Computed values

glassy InGaZnO4, Zn atom (bonded to 4 O; to 5 O without the defect; 2.48 Å from the defect) at an O vacancy holding two H (charge +2; as one H on metal and a hydroxyl; the missing O was bonded to 2 In, 1 Ga and 1 Zn; nearest metals Ga at 2.0 Å, In at 2.2 Å, Zn at 2.5 Å, In at 2.5 Å and Zn at 3.2 Å)
functional: HSE06 on r²SCAN geometries
remark: such values missed their lab check; a learned potential made the glass
quadrupole coupling C_Q of ⁶⁷Zn: 30.4 MHz

gas-phase reaction Zr(OEt)4 → Zr(OH)(OEt)3 + C2H4
functional: PBE0-D3(BJ)
remark: not checked against measurements
reaction enthalpy at 298 K: 77.1 kJ/mol
reaction entropy at 298 K and 1 bar: 187 J/(mol K)

glassy Ga2O3, O atom (bonded to 3 Ga; 3.02 Å from the defect) at an O vacancy holding one H (charge -1; as H on metal; the missing O was bonded to 3 Ga; nearest metals Ga at 1.7 Å, Ga at 1.9 Å, Ga at 2.3 Å, Ga at 3.4 Å and Ga at 3.6 Å)
functional: r2SCAN
remark: not checked against measurements; a learned potential made the glass; metals trap two of the electrons, and in HSE06 such forms are almost never as stable as charge +1; without the cell's charged background, about 0.2 eV higher per unit of positive charge; with the core hole its sign may differ
initial-state O 1s binding-energy shift (relative to its element's mean in the defect-free film): 0.60 eV
initial-state O 1s binding-energy shift (relative to the same atom without the defect): 0.04 eV

fluorine-doped silicate glass (SiOF) with 7 at% F (Si36F8O68 supercell), one Cl2 molecule
functional: transition-state theory on r²SCAN+rVV10
remark: not checked against measurements; the glass is a bond-switching model; may hold only below about 10^4 Pa; uncertain by an order of magnitude or more; a real film may be far more permeable
log10 of the permeability in mol/(m s Pa) (dilute gas, 25 °C, median over 5 cells): -32.4

hydroxylated α-Al2O3(0001) surface (15.3 bridging OH nm⁻²), reaction O-H* + AlMe3 → O-AlMe2* + CH4 (first ligand exchange), 1.37 nm² cell
functional: transition-state theory on RPBE//r²SCAN+rVV10
remark: r2SCAN+rVV10 missed its lab check on barriers
log10 of the rate of crossing the barrier in s⁻¹ (from the gas at 1 Torr, per free site, 300 °C): -7.5
log10 of the rate of crossing the barrier in s⁻¹ (from the gas at 1 Torr, per free site, 400 °C): -6.7
log10 of the rate constant of crossing the barrier in s⁻¹ (from the adsorbed state, 100 °C): -0.1
log10 of the rate constant of crossing the barrier in s⁻¹ (from the adsorbed state, 200 °C): 2.6
log10 of the rate constant of crossing the barrier in s⁻¹ (from the adsorbed state, 300 °C): 4.3
log10 of the rate constant of crossing the barrier in s⁻¹ (from the adsorbed state, 400 °C): 5.6

gaseous SiMe3(acac), name: (acetylacetonato)trimethylsilane
functional: ωB97M-V//ωB97X-D3(BJ)
C 2p share of the extra electron's orbital in the relaxed anion: 66 %
O 2p share of the extra electron's orbital in the relaxed anion: 20 %
H 1s share of the extra electron's orbital in the relaxed anion: 9 %
share of the extra electron's orbital in the relaxed anion that lies outside the free atoms' occupied shells: 5 %
root-mean-square radius of the extra electron's orbital in the relaxed anion: 2.0 Å

elementary step CH3C(C)CHC(CH2)CH3* + * → CH3C(C)CHC(CH)CH3* + H* on Ru(0001)
functional: harmonic transition-state theory on rev-vdW-DF2
remark: this method missed its lab check on barriers
log10 of the forward rate constant in s⁻¹ (200 °C): 10.9
log10 of the forward rate constant in s⁻¹ (300 °C): 11.3
log10 of the forward rate constant in s⁻¹ (400 °C): 11.6
log10 of the backward rate constant in s⁻¹ (300 °C, per site at unit coverages): 5.8

InI + Cl⁺ + 2e⁻ channel in the electron ionization of gas-phase InClI
functional: CCSD(T)//ωB97X-D3(BJ)
remark: not checked against measurements
thermochemical threshold energy at 0 K: 14.85 eV

Zn at the Σ9 (221)[1-10] symmetric tilt grain boundary in bcc Mo, substituting for Mo 2.3 Å from the boundary plane, one solute atom per 0.89 nm²
functional: r2SCAN
remark: this method missed its lab check
segregation energy from a substitutional site in bulk Mo (negative if bound): -0.46 eV

adsorbed SiCl4 on unpassivated Si(100) with a p(2×2) buckled-dimer reconstruction, coverage 0.85 per nm², intact
functional: r²SCAN+rVV10
remark: at best metastable, as a reacted form is lower in r2SCAN+rVV10
net Bader charge on the adsorbate: -0.03 e
vacuum level shift on adsorption: -0.26 eV

tantalum nitride [P-6m2, No. 187], WC-type structure, in hydrostatic tension
functional: r2SCAN
remark: past the first instability in r2SCAN
lowest phonon frequency (over a small supercell's wavevectors without the translations, negative if imaginary, at 12% mean linear strain): -3.26 THz

amorphous In-Ga-Zn oxide (In:Ga:Zn = 1:3:2), Ga atom (bonded to 5 O; 3.12 Å from the defect) at interstitial H (charge +1; as a hydroxyl; nearest metals Zn at 2.4 Å, In at 2.5 Å, In at 2.8 Å, Ga at 2.9 Å and Zn at 2.9 Å)
functional: LAK on r²SCAN geometries
remark: such values missed their lab check; a learned potential made the glass; the sign means little, as η is near 1
quadrupole coupling C_Q of ⁷¹Ga: 12.2 MHz

rutile-structured TiO2 with 2 aluminum substituted for titanium and 1 missing oxygen atom per 8 formula units, lowest arrangement found, (101) film at -1% biaxial strain, space group P1, the ideal rutile cell's axes
functional: PBEsol
remark: the same calculation in PBEsol on the r2SCAN+rVV10 structure missed its lab check
optical permittivity along a: 5.58
optical permittivity along b: 5.56
optical permittivity along c: 6.48

dried amorphous SiO2, with strained, exposed Si and 1.4 free OH per nm², reaction [C4H9S]* + MoO2Cl2 → Cl* + [C4H9S]MoO2Cl at a full inhibitor layer of butanethiol (bound by BuSH → C4H9S* + H*; 0.7 per nm²), 1.45 nm² cell
functional: optB88-vdW//r²SCAN+rVV10
remark: not checked against measurements; one patch of a glass that a learned potential made; the slab has a lower form
transition-state energy (relative to the separated reactants): 0.27 eV
activation barrier (from the adsorbed state): 1.01 eV
reaction energy (from the separated reactants to the adsorbed products): -0.68 eV
reaction energy (from the separated reactants to the separated products): 0.33 eV

Al2SiO5 with an amorphous structure, one He atom, at one cell's bottleneck, in a ring of 3 Al, 3 Si and 6 O atoms, centred 1.84 Å from the nearest atom of the undisturbed glass, closest contact He to O 2.15 Å
functional: r²SCAN on r²SCAN+rVV10 geometries
remark: not checked against measurements; a learned potential made the glass
barrier to permeation (highest point of the easiest path through the glass, relative to the free gas): 0.89 eV
barrier to diffusion (highest point of the easiest path through the glass, relative to the lowest site): 0.89 eV

C [Fd-3m], Gd on C's site
functional: r2SCAN
distance from the Gd atom to its nearest neighbour, C (charge +2): 1.94 Å
displacement of the Gd atom from the lattice site (charge +2): 0.33 Å
distance from the Gd atom to its nearest neighbour, C (charge 0): 1.95 Å
displacement of the Gd atom from the lattice site (charge 0): 0.30 Å
distance from the Gd atom to its nearest neighbour, C (charge -1): 1.97 Å
displacement of the Gd atom from the lattice site (charge -1): 0.10 Å

a-HfO2 (6.7 OH/nm²), reaction MoO2Cl2 → MoO2Cl* + Cl* at a full inhibitor layer of trimethoxy(propyl)silane (bound by Si(nPr)(OMe)3 + H* → SiC5H13O2* + CH4O; 2.5 per nm²), 1.19 nm² cell, gas at 10 Pa
functional: transition-state theory on HSE06-D3(BJ)//r²SCAN+rVV10
remark: not checked against measurements; from a constrained structure, not a true saddle; in the adsorbed product the ligand only bridges to the surface; one patch of a glass that a learned potential made; the product can fall back, so it assumes a further step that takes 1 s; the top may be a constrained point on the way into the layer; with estimated vibrations
log10 of the net rate per site in s⁻¹, ignoring competing reactions (250 °C): -1.0
log10 of the net rate per site in s⁻¹, ignoring competing reactions (400 °C): -3.9
log10 of the net rate per site in s⁻¹, ignoring competing reactions (550 °C): -5.6

a-Si3N4 slab terminated by NH2 (4.3 nm⁻²) and NH (4.3 nm⁻²), reaction NH2* + Hthd → thd* + NH3 (Hthd = 2,2,6,6-tetramethyl-3,5-heptanedione (enol)), 2.33 nm² cell
functional: r²SCAN+rVV10
remark: this method missed its lab check on barriers; a higher saddle may lie on the way; its edge-sharing tetrahedra may be unusually reactive; one patch of a glass that a learned potential made; the slab has a lower form
activation barrier (from the adsorbed state): 1.07 eV
transition-state energy (relative to the separated reactants): 0.21 eV

monoclinic P21/c phase of Hf0.5Zr0.5O2 with 6.25 cat.% Si and an uncompensated O-vacancy site fraction of 3.12%, stress-free, one quasi-random Hf15Zr15Si2O62 cell
functional: HSE06
remark: not checked against measurements
shortest edge of the pseudocubic cell: 5.116 Å
middle edge of the pseudocubic cell: 5.127 Å
longest edge of the pseudocubic cell: 5.339 Å

α-germanium selenide, W at the Ge position (WGe)
functional: HSE06
remark: this charge state isn't settled
distance from the W atom to its nearest neighbour, Se (charge +1): 2.55 Å
displacement of the W atom from the lattice site (charge +1): 0.86 Å
distance from the W atom to its nearest neighbour, Se (charge 0): 2.56 Å
displacement of the W atom from the lattice site (charge 0): 0.94 Å
distance from the W atom to its nearest neighbour, Ge (charge -1): 2.51 Å
displacement of the W atom from the lattice site (charge -1): 0.96 Å

HfHCl + Cl⁺ + 2e⁻ channel in the electron ionization of gas-phase HfHCl2
functional: r²SCAN-D4//ωB97X-D3(BJ)
remark: not checked against measurements
thermochemical threshold energy at 0 K: 18.57 eV

the reaction cyclo[CH(O)CHCHCHCH]* → (Cp)* + O* on Ni(111)
functional: harmonic transition-state theory on optB88-vdW//rev-vdW-DF2
remark: the same calculation in rev-vdW-DF2 missed its lab check on barriers
log10 of the forward rate constant in s⁻¹ (200 °C): 9.2
log10 of the forward rate constant in s⁻¹ (300 °C): 10.0
log10 of the forward rate constant in s⁻¹ (400 °C): 10.5
log10 of the backward rate constant in s⁻¹ (300 °C, per site at unit coverages): -0.2

gaseous Ir(PF3)4, name: tetrakis(trifluorophosphine)iridium
functional: r²SCAN-D4//ωB97X-D3(BJ)
remark: not checked against measurements
vertical ionization energy: 8.04 eV
adiabatic ionization energy: 7.06 eV
vertical electron affinity: 2.71 eV
adiabatic electron affinity: 3.88 eV
anion vertical detachment energy: 4.70 eV

monoclinic (P21/c) ZrO2 with Y on 12.5% of the cation sites and compensating vacancies on 3.12% of the O sites, with the dopants clustered on neighbouring sites, stress-free, Zr28Y4O62 cell
functional: HSE06 on r²SCAN+rVV10 geometries
remark: not checked against measurements; the polar phase is strongly distorted
highest filled level relative to the polar Pca21 phase's (aligned at the anions): -0.03 eV
lowest empty level relative to the polar Pca21 phase's (aligned at the anions): -0.29 eV